DFT results

* tetragonal SrIrGe₃ (space group I4mm, tetragonal), neutral Ir monovacancy, 25-atom supercell, referenced to the pure elements: PET-OMat-S (machine-learned potential) defect formation energy 2.11 eV
* monoclinic ordered Sn₀.₄₃₇₅Ge₀.₁₂₅Si₀.₄₃₇₅ (space group P2, monoclinic), neutral Sn antisite on the Ge site, 32-atom supercell, referenced to the pure elements: r²SCAN+rVV10 (remark: doubtful: it includes the strain energy of another functional's geometry) defect formation energy 0.03 eV
* trigonal ZrMo₃S₇Te (space group P3m1, trigonal), neutral Mo monovacancy (site 3 of 3), 36-atom supercell, referenced to the pure elements: r²SCAN+rVV10 (remark: doubtful: it includes the strain energy of another functional's geometry) defect formation energy 6.25 eV
* ordered In₀.₅Ga₀.₅Se₀.₇₅Te₀.₂₅, neutral Ga monovacancy (next to 1 In, 1 Se and 2 Te) in a sheet, 32-atom supercell, referenced to the pure elements: r²SCAN defect formation energy 2.37 eV
* monoclinic ordered In₀.₆Ga₀.₄P₀.₂As₀.₈ (space group Cm, monoclinic), neutral Ga antisite on the As site (site 2 of 4), 30-atom supercell, referenced to the pure elements: PBEsol (remark: doubtful) defect formation energy 1.76 eV
* orthorhombic Zr₄AlN₂ (space group Cmcm, orthorhombic), neutral O interstitial, 28-atom supercell, referenced to the pure elements: MS-PBEl (remark: doubtful: it includes the strain energy of another functional's geometry) defect formation energy -3.40 eV
* H2Cd2O3, neutral O vacancy (6-fold site) in a sheet, 28-atom cell, from the pure elements: r²SCAN defect formation energy 3.55 eV
* tetragonal WFeIr₆ (space group P4/mmm, tetragonal), neutral Ir antisite on the Fe site, 32-atom supercell, referenced to the pure elements: r²SCAN defect formation energy 0.99 eV
* tetragonal Ba₃InSe₄Cl (space group I4/mcm, tetragonal), neutral In monovacancy, 36-atom supercell, referenced to the pure elements: r²SCAN defect formation energy 3.96 eV
* monoclinic K₂YBiS₄ (space group P2/m, monoclinic), neutral Y interstitial, 32-atom supercell, referenced to the pure elements: r²SCAN+D3(BJ)-ATM defect formation energy -0.67 eV
* Pt5NiCu6 (space group Immm), neutral Pt vacancy (site 3 of 3), 36-atom cell, from the pure elements: WC (remark: doubtful: it includes the strain energy of another functional's geometry) defect formation energy 2.10 eV
* monoclinic YScN₂ (space group C2, monoclinic), neutral Y antisite on the Sc site (site 1 of 3), 36-atom supercell, referenced to the pure elements: HSE06 (remark: doubtful: it includes the strain energy of another functional's geometry) defect formation energy 0.49 eV
* tetragonal BaSc₂Pt₂ (space group I4/mmm, tetragonal), neutral Sc antisite on the Pt site, 25-atom supercell, referenced to the pure elements: HSE06 (remark: doubtful: it includes the strain energy of another functional's geometry) defect formation energy 4.33 eV
* tetragonal Mg₂Y₃Sc (space group P4/mmm, tetragonal), neutral Y monovacancy (next to 8 Mg and 6 Y), 54-atom supercell, referenced to the pure elements: LDA (remark: doubtful: it includes the strain energy of another functional's geometry) defect formation energy 1.73 eV
* monoclinic In₂GaAs₃ (space group P2₁, monoclinic), neutral Ga antisite on the In site (site 1 of 2), 24-atom supercell, referenced to the pure elements: HSE06 (remark: doubtful: it includes the strain energy of another functional's geometry) defect formation energy -0.06 eV
* tetragonal SrY₃In₄ (space group P4/mmm, tetragonal), neutral Sr antisite on the Y site (site 3 of 3), 32-atom supercell, referenced to the pure elements: TM (remark: doubtful: it includes the strain energy of another functional's geometry) defect formation energy 0.51 eV
* SrHfP2O8 (space group C2/m), neutral O vacancy (site 1 of 3), 36-atom cell, from the pure elements: SevenNet-0+D3(BJ) (machine-learned potential) defect formation energy 5.22 eV
* orthorhombic RaAg₂SnSe₄ (space group I222, orthorhombic), neutral Se antisite on the Sn site, 32-atom supercell, referenced to the pure elements: PET-MAD-S 1.6 (machine-learned potential) defect formation energy 2.73 eV
* monoclinic PtCu₂Al (space group C2/m, monoclinic), neutral Cu antisite on the Pt site, 36-atom supercell, referenced to the pure elements: r²SCAN defect formation energy 1.17 eV
* rhombohedral Pd₄Ga₃Ge (space group R3, rhombohedral), neutral B interstitial, 32-atom supercell, referenced to the pure elements: OFR2 (remark: doubtful: it includes the strain energy of another functional's geometry) defect formation energy 2.70 eV
* tetragonal VPd₆Sb (space group P4/mmm, tetragonal), neutral C interstitial, 32-atom supercell, referenced to the pure elements: HSE06 (remark: doubtful: it includes the strain energy of another functional's geometry) defect formation energy 2.70 eV
* hexagonal ZrCu₂Sn (space group P6₃/mmc, hexagonal), neutral H interstitial, 32-atom supercell, referenced to the pure elements: MACE-MPA-0 (machine-learned potential) defect formation energy 0.40 eV
* TbRuGa3 (space group Pm-3m), neutral Tb-on-Ru antisite, 30-atom cell, from the pure elements: MACE-MPA-0 (machine-learned potential) defect formation energy 2.54 eV
* Sr2Ir4SnSb3 (space group P-4m2), neutral Sb-on-Ir antisite (site 3 of 3), 30-atom cell, from the pure elements: rev-vdW-DF2 (remark: doubtful: it includes the strain energy of another functional's geometry) defect formation energy 1.72 eV
* Cs4Cl3Br (space group Pm-3m), neutral Cs vacancy (next to 2 Br and 4 Cl), 32-atom cell, from the pure elements: LDA (remark: doubtful: it includes the strain energy of another functional's geometry) defect formation energy 5.73 eV
* tetragonal TiRhPdGa (space group I-4m2, tetragonal), neutral Ti antisite on the Ga site, 32-atom supercell, referenced to the pure elements: AM05 (remark: doubtful: it includes the strain energy of another functional's geometry) defect formation energy 0.80 eV
* monoclinic AlB₂P₂As (space group P2₁, monoclinic), neutral B monovacancy (next to 4 P), 48-atom supercell, referenced to the pure elements: PBEsol defect formation energy 1.74 eV
* tetragonal MgTiNi (space group P4/nmm, tetragonal), neutral Ni antisite on the Ti site, 24-atom supercell, referenced to the pure elements: PET-OMat-S (machine-learned potential) defect formation energy 0.59 eV
* trigonal Ta₂TiSi₃C₆ (space group P3m1, trigonal), neutral Ti antisite on the Ta site (site 1 of 2), 36-atom supercell, referenced to the pure elements: PET-OMat-S (machine-learned potential) defect formation energy -0.65 eV
* orthorhombic VRuCoPt (space group Pmmm, orthorhombic), neutral Ru antisite on the vanadium site, 32-atom supercell, referenced to the pure elements: MACE-MPA-0 (machine-learned potential) defect formation energy 1.86 eV
* orthorhombic K₂Ag₂TiS₄ (space group C222, orthorhombic), neutral O interstitial, 36-atom supercell, referenced to the pure elements: HSE06 (remark: doubtful: it includes the strain energy of another functional's geometry) defect formation energy -0.56 eV
* tetragonal TaRu₃IrCo₃ (space group P-4m2, tetragonal), neutral Co monovacancy (next to 4 Co, 4 Ir and 4 Ru), 32-atom supercell, referenced to the pure elements: HSE06 (remark: doubtful: it includes the strain energy of another functional's geometry) defect formation energy 1.28 eV